Computed values

With vdW-DF-cx, we obtain for rock-salt YBi(110) (13.2 Å thick film) a density of states within about 0.2 eV of the Fermi energy of 0.265 states/eV per atom.
Calculations on NiZnSe2(11-20) [R-3m] (7.2 Å thick film) with r2SCAN yield a density of states within about 0.2 eV of the Fermi energy of 0.725 states/eV per atom.
With PW91, we obtain for the (110) surface of TaVC2 [P4/mmm] (10.8 Å film) a density of states within about 0.2 eV of the Fermi energy of 0.532 states/eV per atom.
With LDA, we obtain for TiMoPt2Ni2(010) [Cm] (6.8 Å thick film) a density of states within about 0.2 eV of the Fermi energy of 1.088 states/eV per atom.
With r2SCAN, we obtain for Ti3CN2 [P-3m1] a density of states within about 0.2 eV of the Fermi energy of 0.379 states/eV per atom.
Calculations on HfTiN2 [P4/mmm] with PBE yield a density of states within about 0.2 eV of the Fermi energy of 0.399 states/eV per atom and a Fermi-surface average of vF of 7.553 10⁵ m/s.
Calculations on ZrMoN2(11-20) [P-6m2] (7.3 Å thick film) with PBEsol yield a density of states within about 0.2 eV of the Fermi energy of 0.435 states/eV per atom.
With PBE, we obtain for WGeSi(001) [Cmcm] (7.0 Å thick film) a density of states within about 0.2 eV of the Fermi energy of 0.636 states/eV per atom.
With PBE, we obtain for the (001) surface of AuIn2Sn2 [C2/m] (19.1 Å film) (remark: doubtful) a density of states within about 0.2 eV of the Fermi energy of 0.497 states/eV per atom.
Calculations on HfMoN2 [P-6m2] with AM05 yield a density of states within about 0.2 eV of the Fermi energy of 0.278 states/eV per atom and a Fermi-surface average of vF of 2.385 10⁵ m/s.
Calculations on NbMoB4(11-20) [P6/mmm] (9.2 Å thick film) with PBEsol yield a density of states within about 0.2 eV of the Fermi energy of 0.453 states/eV per atom.
With PBE, we obtain for the (111) surface of Ta [Im-3m] (10.5 Å film) a density of states within about 0.2 eV of the Fermi energy of 1.159 states/eV per atom.
Calculations on a 2D form of Ge2P2Te [P-3m1] (layer count 2) with optB88-vdW yield a density of states within about 0.2 eV of the Fermi energy of 0.410 states/eV per atom.
With PBEsol, we obtain for hexagonal diamond Sn(0001) (slab thickness 15.2 Å, H-passivated) (remark: doubtful) a density of states within about 0.2 eV of the Fermi energy of 0.025 states/eV per atom.
With r2SCAN, we obtain for TiMoN2(10-10) [P-3m1] (4.9 Å thick film) a density of states within about 0.2 eV of the Fermi energy of 0.476 states/eV per atom.
Calculations on PtAu [P4/mmm] with PBEsol yield a density of states within about 0.2 eV of the Fermi energy of 0.841 states/eV per atom and a Fermi-surface average of vF of 4.730 10⁵ m/s.
With r2SCAN, we obtain for PtNiSi2 [Pmn2_1] a density of states within about 0.2 eV of the Fermi energy of 0.254 states/eV per atom.
Calculations on PtCoO2(11-20) [R-3m] (4.2 Å thick film) with PBE+U yield a density of states within about 0.2 eV of the Fermi energy of 0.522 states/eV per atom.
With LDA, we obtain for the (110) surface of purple plague (AuAl2) [Fm-3m] (10.7 Å thick film) (remark: doubtful) a density of states within about 0.2 eV of the Fermi energy of 0.349 states/eV per atom.
Calculations on Fe3Co3NiPd2 [P31m] with PBEsol (remark: doubtful) yield a density of states within about 0.2 eV of the Fermi energy of 1.217 states/eV per atom.
Calculations on the (100) surface of TiAl [P4/nmm] (7.0 Å film) with PBEsol yield a density of states within about 0.2 eV of the Fermi energy of 0.836 states/eV per atom.
Calculations on TiTaGe2Si2 [F222] with r2SCAN yield a density of states within about 0.2 eV of the Fermi energy of 0.274 states/eV per atom.
With PBEsol, we obtain for W2Mo(001) [I4/mmm] (9.5 Å thick film) a density of states within about 0.2 eV of the Fermi energy of 0.979 states/eV per atom.
With PBE, we obtain for the (110) surface of W [Im-3m] (8.9 Å film) a density of states within about 0.2 eV of the Fermi energy of 0.730 states/eV per atom.
With PBEsol, we obtain for TiCo(110) [Pm-3m] (6.2 Å thick film) (remark: doubtful) a density of states within about 0.2 eV of the Fermi energy of 0.741 states/eV per atom and a max. atomic spin moment ms of 0.144 Bohr magnetons.
With PBE, we obtain for a (100) slab of Ca3Hg2 (roughly 8 Å in thickness, outermost Hg sites occupied by Ag) (remark: doubtful) a density of states within about 0.2 eV of the Fermi energy of 0.800 states/eV per atom.
With PBE, we obtain for α-Pt2Si(101) (9.9 Å thick film) a density of states within about 0.2 eV of the Fermi energy of 0.311 states/eV per atom.
With optB86b-vdW, we obtain for Sn2Si3C2Ge3(11-20) [R3m] (7.4 Å thick film) a density of states within about 0.2 eV of the Fermi energy of 0.299 states/eV per atom.
Calculations on MgZn(001) [C2/m] (13.8 Å thick film) with PBE yield a density of states within about 0.2 eV of the Fermi energy of 0.359 states/eV per atom.
With r2SCAN+rVV10, we obtain for a (100) film of RuO2 (about 9 Å thick, with S for the outermost O) a density of states within about 0.2 eV of the Fermi energy of 0.586 states/eV per atom.
With PBEsol, we obtain for NiAs-type CrSb(10-10) (13.7 Å thick film) a density of states within about 0.2 eV of the Fermi energy of 0.516 states/eV per atom, an electron spin polarization in an energy window around EF of 36.76 % and a max. atomic spin moment ms of 2.978 Bohr magnetons.
Calculations on In(001) [Fm-3m] (7.2 Å thick film) with PBEsol (remark: doubtful) yield a density of states within about 0.2 eV of the Fermi energy of 0.395 states/eV per atom.